First-principles data

compound  space group  method  remark  highest-frequency Γ mode without LO–TO splitting [cm-1]
Hf3Zr3AgSb2  #189  PET-OMat-S (machine-learned potential)  without LO-TO splitting  196
Pd4AuCuSn2  Pmmm  PBEsol  without LO-TO splitting  201